First-principles data

compound, symmetry, functional, result
HfIr₂Al₃, #26, r²SCAN, reflectance (λ = 450 nm) 45 %; reflectance (λ = 550 nm) 44 %; reflectance (λ = 633 nm) 45 %; reflectance (λ = 650 nm) 46 %
Ba₂Au₂In, #15, r²SCAN, electric field gradient Vzz at Ba 7.18 ×10²¹ V/m²; barium electric field gradient (EFG) asymmetry parameter 0.93; absolute value of the nuclear quadrupole coupling constant of barium 41.0 MHz; highest nuclear quadrupole resonance frequency of barium 23.3 MHz; electric field gradient Vzz at In 4.20 ×10²¹ V/m²; indium electric field gradient (EFG) asymmetry parameter 0.10
CeFe₂Si₂, #139, r²SCAN, dNN(Fe–Si) 2.42 Å; dNN(Ce–Si) 3.05 Å
SnSb₃, #25, r2SCAN+rVV10, mean atomic volume 29.4 Å3/atom
La₂Pd₃PtAl₄, #115, r²SCAN, lanthanum 5d density of states at the Fermi energy per eV per lanthanum atom 1.08; lanthanum 4f density of states at the Fermi energy per eV per lanthanum atom 0.10; palladium 4d density of states at the Fermi energy per eV per palladium atom 0.23; platinum 5d density of states at the Fermi energy per eV per platinum atom 0.35; aluminum 3p density of states at the Fermi energy per eV per aluminum atom 0.76
Ba₇HfN₆, #60, r²SCAN, electric field gradient Vzz at Hf -10.4 ×10²¹ V/m²; hafnium electric field gradient (EFG) asymmetry parameter 0.57; absolute value of the nuclear quadrupole coupling constant of hafnium 846 MHz; highest nuclear quadrupole resonance frequency of hafnium 175 MHz
ZrPd₂Bi, #123, r²SCAN, L* 75; color coordinate a* 2; color parameter b* -1; C* value in CIELAB color space 2
AuIn₂Te₄, #156, r2SCAN+rVV10, "plasma frequency 1.82 eV; rms Fermi velocity ⟨v_F²⟩^(1/2) 3.91 ×10⁵ m/s; ρλ 58.8 ×10⁻¹⁶ Ω m²; ħω_p,min 0.61 eV; plasma frequency along the direction where it is highest 2.19 eV; resistivity–mean free path product along the best axis 40.9 ×10⁻¹⁶ Ω m²"